Calculated properties

GGA-PBEsol gives NbIr [P4/mmm] a ΔE_f of -0.55 eV/atom.
vdW-DF2 gives ordered Cd₀.₄Zn₀.₆O [R-3m] (remark: doubtful: it includes the strain energy of another functional's geometry) a ΔE_f of -1.30 eV/atom.
r2SCAN meta-GGA gives ordered Zn₀.₂Cd₀.₈Se [I-4] a ΔE_f of -0.78 eV/atom.
WC predicts that Cu₂LiSbS₄ [I-42m] has a ΔE_f of -0.46 eV/atom.
PBEsol+D3(BJ) gives Cd₃Mg₂S₄Se [R3m] (remark: doubtful: it includes the strain energy of another functional's geometry) a ΔE_f of -0.92 eV/atom.
r²SCAN+D3(BJ) gives ordered HfTe₀.₅Se₀.₅ [Imma] a ΔE_f of -1.00 eV/atom.
GGA-PBEsol gives Mg₂KCsP₂ [P4mm] a ΔE_f of -0.65 eV/atom.
HSE06 hybrid DFT predicts that PbSn₂Ta₉ [C2/m] has a ΔE_f of 0.02 eV/atom.
OFR2 gives GaAu₂Zr₃ [P4/mmm] a ΔE_f of -0.55 eV/atom.
r2SCAN meta-GGA gives AgGeSeF [P4/nmm] a ΔE_f of -0.71 eV/atom.
DFT-LDA gives Ag₃Pt [P6₃/mmc] (remark: doubtful: it includes the strain energy of another functional's geometry) a ΔE_f of 0.05 eV/atom.
vdW-DF2 gives Ga₂In₂ScN₅ [R3m] (remark: doubtful: it includes the strain energy of another functional's geometry) a ΔE_f of -0.48 eV/atom.
PET-OMAD-S (machine-learned potential) gives Ga₇Pd [Fm-3m] a ΔE_f of -0.07 eV/atom.
HSE06 hybrid DFT gives SnPb₄STe₄ [R3m] (remark: doubtful: it includes the strain energy of another functional's geometry) a ΔE_f of -0.43 eV/atom.
SevenNet-l3i5+D3(BJ) (machine-learned potential) predicts that InAlO3 [Cmc21] has a ΔE_f of -2.25 eV/atom.
DFT-LDA gives Sn₂BeMgP₂As₂ [P1] (remark: doubtful: it includes the strain energy of another functional's geometry) a ΔE_f of -0.22 eV/atom.